Simulation summary

Ca$_{2}$Ni$_{7}$AlP$_{3}$ (I$\bar{4}$m2)
functional: DFT-r2SCAN
450 nm reflectance: 47 %
550 nm reflectance: 53 %
633 nm reflectance: 55 %
650 nm reflectance: 56 %

La3Co2Ga3 (C2/m)
functional: DFT-r2SCAN
avg. Bader charge (La): 1.22 e
avg. Bader charge (Co): -0.74 e
avg. Bader charge (Ga): -0.72 e

TiOF$_{2}$ (C222$_{1}$)
functional: DFT-r2SCAN
Ti 3d PDOS per atom integrated over occupied states: 1.8
normalized first moment of the occupied Ti 3d projected density of states about the VBM: -2.88 eV
O 2p PDOS per atom integrated over occupied states: 4.7
normalized first moment of the occupied O 2p projected density of states about the VBM: -1.36 eV
F 2p PDOS per atom integrated over occupied states: 5.6
normalized first moment of the occupied F 2p projected density of states about the VBM: -2.89 eV

Li4PaS4 (C2/m)
functional: DFT-r2SCAN
size of the spin moment per protactinium atom with spin-orbit interaction included: 0.84 μB

Ta$_{6}$MoOs (I4/mmm)
functional: DFT-r2SCAN
Ta 5d contribution to N(E$_{F}$) in states per eV per Ta atom: 0.51
Mo 4d contribution to N(E$_{F}$) in states per eV per Mo atom: 0.40
Os 5d contribution to N(E$_{F}$) in states per eV per Os atom: 0.22

GeO (P212121)
functional: DFT-r2SCAN
elastic stiffness C44: 30.7 GPa
elastic stiffness C55: 8.2 GPa
elastic stiffness C66: 24.8 GPa

AgMo$_{3}$O$_{6}$(PO$_{4}$)$_{2}$ (P2$_{1}$/m)
functional: r2SCAN+U
bulk modulus B$_{0}$: 65 GPa

V(SO$_{4}$)$_{2}$Cl (C2/m)
functional: r2SCAN+rVV10
volume: 14 Å^3/atom